formula; symmetry; system; method; remark; result
niobium (Nb); -; (110) face, 7.0 Å thick layer; PBE; -; near-Fermi-level density of states (DOS, window half-width ≈ 0.2 eV) 1.396 states/eV per atom
FeB-type hafnium monosilicide; Pnma; (100) face, 6.8 Å thick layer; r2SCAN; -; near-Fermi-level density of states (DOS, window half-width ≈ 0.2 eV) 0.399 states/eV per atom
HfTiGeSi3; C2; (100) surface, 8.6 Å film; PBEsol; -; near-Fermi-level density of states (DOS, window half-width ≈ 0.2 eV) 0.473 states/eV per atom
nickel monoaluminide (NiAl); R3̄m; -; PBE; -; "near-Fermi-level density of states (DOS, window half-width ≈ 0.2 eV) 0.397 states/eV per atom; ⟨vF⟩ 6.332 10⁵ m/s"
Ni2In3; -; (0001) film, about 10 Å thick, with Al for the outermost In; PBEsol; -; near-Fermi-level density of states (DOS, window half-width ≈ 0.2 eV) 0.339 states/eV per atom
AuPtBa₂As₂; P6̄m2; -; PBEsol; doubtful; near-Fermi-level density of states (DOS, window half-width ≈ 0.2 eV) 0.354 states/eV per atom
In; I4/mmm; (001) surface, 11.3 Å film; LDA; -; near-Fermi-level density of states (DOS, window half-width ≈ 0.2 eV) 0.531 states/eV per atom
cobalt monogermanide (CoGe); Pm3̄m; -; PBEsol; -; "near-Fermi-level density of states (DOS, window half-width ≈ 0.2 eV) 0.794 states/eV per atom; DOS spin polarization near EF -47.49 %; largest atomic spin magnetic moment 0.695 μB"
Fe₂BaS₃; Cmcm; (110) face, 6.8 Å thick layer; PBE; doubtful; near-Fermi-level density of states (DOS, window half-width ≈ 0.2 eV) 0.791 states/eV per atom
Mo3ReS8; Pm; sheet, 1 layer; PBE; -; near-Fermi-level density of states (DOS, window half-width ≈ 0.2 eV) 0.421 states/eV per atom
silver subfluoride (Ag₂F); -; -; PBE; -; near-Fermi-level density of states (DOS, window half-width ≈ 0.2 eV) 0.119 states/eV per atom
Si₃C₂Ge; I4̄m2; (100) face, 9.8 Å thick layer; PBE; -; near-Fermi-level density of states (DOS, window half-width ≈ 0.2 eV) 0.125 states/eV per atom
TiHfSi₄; Amm2; (010) face, 5.4 Å thick layer; BLYP; -; near-Fermi-level density of states (DOS, window half-width ≈ 0.2 eV) 0.761 states/eV per atom
monoclinic PdBi₂; -; (010) face, 8.7 Å thick layer; PW91; -; near-Fermi-level density of states (DOS, window half-width ≈ 0.2 eV) 0.540 states/eV per atom
IrRu₂; -; (0001) slab, roughly 13 Å in thickness, a {111} face of the cubic parent, outermost ruthenium substituted with silver; PW91; -; near-Fermi-level density of states (DOS, window half-width ≈ 0.2 eV) 0.758 states/eV per atom
C54 titanium digermanide; Fddd; -; LDA; -; near-Fermi-level density of states (DOS, window half-width ≈ 0.2 eV) 0.359 states/eV per atom
HfTaSe₄; P2/m; nanosheet, 2-layer slab; LDA; -; near-Fermi-level density of states (DOS, window half-width ≈ 0.2 eV) 0.372 states/eV per atom
Cu₂SrSb₂; P4/nmm; (100) face, 4.6 Å thick layer; r2SCAN; doubtful; near-Fermi-level density of states (DOS, window half-width ≈ 0.2 eV) 0.395 states/eV per atom
epsilon-FeSi-type nickel monosilicide; -; (001) face, 6.8 Å thick layer; r2SCAN; -; near-Fermi-level density of states (DOS, window half-width ≈ 0.2 eV) 0.352 states/eV per atom
B27 titanium monosilicide; -; (001) face, 9.9 Å thick layer; PBEsol; -; near-Fermi-level density of states (DOS, window half-width ≈ 0.2 eV) 0.852 states/eV per atom
yttrium nitride (YN); -; (001) slab, ~15 Å thick, outermost Y replaced by Ti; LDA; -; near-Fermi-level density of states (DOS, window half-width ≈ 0.2 eV) 0.313 states/eV per atom
W₂Ti; C2/m; (100) face, 11.8 Å thick layer; PBE; -; near-Fermi-level density of states (DOS, window half-width ≈ 0.2 eV) 1.103 states/eV per atom
TaHfN₂; P6̄m2; (112̄0) face, 6.0 Å thick layer; PBE; -; near-Fermi-level density of states (DOS, window half-width ≈ 0.2 eV) 0.412 states/eV per atom
dhcp cobalt; P6₃/mmc; (101̄0) face, 8.6 Å thick layer; r2SCAN; -; "near-Fermi-level density of states (DOS, window half-width ≈ 0.2 eV) 0.791 states/eV per atom; DOS spin polarization near EF -69.23 %; largest atomic spin magnetic moment 1.971 μB"